Within rev-vdW-DF2, an ordered monolayer of the carboxylic acid C7H6O2 (R-COOH → RCOO* + H*, R = phenyl, H* on a surface anion) on pristine (10-10) face of AlN (packing density 3.24 molecules/nm², 1 per supercell) (remark: this kind of calculation missed its lab check) is found to have a monolayer thickness d between the uppermost atoms of the uncoated substrate and of the molecules, neglecting H of 5.3 Å. An ordered monolayer of the alkyne C10H18 (R-C≡CH → RCC* + ½ H2, R = octyl) on bare Ag(111) (5.56 molecules per nm², 2 per cell) was studied in rev-vdW-DF2 (remark: this kind of calculation missed its lab check), where its monolayer thickness d between the uppermost atoms of the uncoated substrate and of the molecules, neglecting H equals 12.6 Å.